Computed values

| crystal | symmetry | case | theory | remark | result |
|---|---|---|---|---|---|
| h-BN-like GaN with 16.7% B substitution on the cation sublattice, layers constrained to be planar | - | clamped to the wurtzite phase's (0001) plane at +3% biaxial strain, one quasi-random Ga40B8N48 cell | DFT-PBEsol | not checked against measurements | cell length a 3.166 Å; unit-cell dimension along the c axis 5.036 Å |
| GaN(0001), with OH on three in four of the top Ga atoms and H2O on the rest | - | surface O atom (bonded to H and Ga, and to Hf of the adsorbate; donating an H bond to O; level with the adsorbate-free surface's top heavy atom; one of 3 alike) beside the adsorbed product of the step O-H* + HfCl4 → O-HfCl3* + HCl, coverage 0.95 per nm² | r2SCAN on r2SCAN+rVV10 geometries | the slab has an unscreened polarization field; the surface is metastable, as it has a lower form; the product may have lower forms | initial-state Bader charge of O (no core hole) -1.33 e; atoms-in-molecules (AIM) charge on O with the core vacancy present and its charge counted -1.01 e; spread of initial-state O 1s binding-energy shifts over like sites (maximum minus minimum) 0.41 eV |
| bare Ru(0001) | - | dichlorobis(cyclopentadienyl)hafnium adsorbed on a full inhibitor layer of acetylacetone (enol) (bound by Hacac → C5H7O2* + ½ H2; 2.5 per nm²), less one molecule per cell,, 1.57 nm² cell | r2SCAN+rVV10 | - | d(Cl_ads–Ru_surf), shortest 2.57 Å; h(Hf) of the precursor above the uppermost heavy atom of the unperturbed layer 1.8 Å; q_Bader of the adsorbed molecule -0.02 e |
| anatase TiO2 with 2 Lu for Ti and 1 O vacancy in 8 formula units | - | lowest arrangement found, stress-free, space group P1 | DFT-PBEsol | not checked against measurements; the anatase cell is probably only metastable; the anatase cell is partly reconstructed; 4f levels left out | calculated band gap E_g 2.8 eV |
| fluorine incorporated in place of oxygen in an amorphous oxide of In, Ga and Zn in the atomic ratio 5:1:6 | - | charge +1, as a fluoride ion, with F bonded to Ga at 1.86 Å, In at 2.11 Å | DFT (r2SCAN) | a learned potential made the glass | maximum harmonic wavenumber ν̃_max of the defect atoms, host held fixed 483 cm-1; QTAIM charge of that F atom -0.77 e |
| alpha-quartz SiO2 | P3221 | interstitial F next to interstitial H, in its lowest form at each charge | DD-r2SCAN | not checked against measurements | lowest principal elastic dipole moment at charge 0 (positive sign: defect expands the lattice) 2.6 eV; intermediate eigenvalue of the elastic dipole tensor in charge state 0 (positive for lattice expansion) 8.0 eV; maximum eigenvalue of the elastic dipole tensor P_ij for q = 0 (positive = expansive) 10.5 eV |
| gas-phase dissociative electron attachment e⁻ + n-C6H14 → nBu⁻ + C2H5 | - | parent molecule: hexane | r2SCAN-D4//ωB97X-D3(BJ) | not checked against measurements | E_th (thermochemical, 0 K) 3.50 eV |
| OH⁻ attack on SiH(SiH3)2-H (a cluster representing silicon) with Si–H cleavage in water | - | 1 further explicit water, etchant at 1 mol/L, associative path | DLPNO-CCSD(T)/CBS//B3LYP-D4 plus ωB97M-V/SMD solvation | this method missed its lab check; with so few waters the separated reactants lie too high, so the etchant seems too reactive | ΔG_RC relative to isolated reactants (T = 25 °C) 26.9 kJ/mol; Gibbs free energy of the first transition state (Si-O bond formation) relative to the separated reactants at 25 °C 40.2 kJ/mol; ΔG of the adduct intermediate with respect to the separate reactants at 25 °C 11.5 kJ/mol; free energy of the Si–H cleavage/H-transfer transition state TS2 at 25 °C relative to the reactants at infinite separation 50.6 kJ/mol; ΔG of the product complex vs. separated reactants (25 °C) -63.6 kJ/mol |
| pseudomorphic Al0.25Ga0.75N on GaN(0001) | - | Al atom (bonded to 3 N at 1.85 Å; 2.1 Å from the defect's centre; 1.2 Å into the Al0.25Ga0.75N from the interface at the N face (000-1) of GaN) at an N vacancy (charge +1; 0.9 Å into the GaN from the interface at the N face (000-1) of GaN) in a stack | PBEsol ΔSCF on HSE06 geometries | atoms' shifts narrowly missed their lab check; one small model of the interface; the alloy is an ordered stand-in; the frozen core made Al's shifts 12% off in test molecules | XPS binding-energy shift of Al 2p from the same atom's defect-free value 0.77 eV; Al 2p binding-energy shift excluding final-state screening, vs. the same atom with no defect 1.09 eV; screening part of the defect-induced Al 2p core-level shift (same atom, with vs. without the defect) -0.32 eV |
| polar orthorhombic (Pca21) HfO2 | - | clamped to the polar phase's (101) plane at +2% biaxial strain, in its own lowest orientation | r2SCAN+rVV10 | not checked against measurements | relative energy with respect to the ferroelectric Pca2_1 film 0.0 meV per formula unit |
| gaseous Ba(OH)2 | - | name: dihydroxobarium | ωB97M-V//ωB97X-D3(BJ) | - | Ba 6s character of the excess-electron orbital in the relaxed anion 55 %; excess-electron orbital weight outside the occupied free-atom shells (relaxed anion) 43 %; √⟨r²⟩ of the excess-electron orbital at the anion's equilibrium structure 4.4 Å |
| NH2/NH-terminated a-Si3N4 (4.3 NH2 nm⁻², 4.3 NH nm⁻²) | - | C atom (bonded to 3 H and N; C-N 1.45 Å; one of 7 alike) of intact adsorbed Zr(NMe2)4, coverage 0.86 per nm² | PBEsol ΔSCF on r2SCAN+rVV10 geometries | not checked against measurements; one small patch, and a learned potential made the glass; the surface is metastable, as it has a lower form; partly dissociated, with a bond stretched by over 18%; a bond of the surface opens | C 1s core-level shift relative to C bonded to 3 H and N in gas-phase Zr(NMe2)4 -0.71 eV |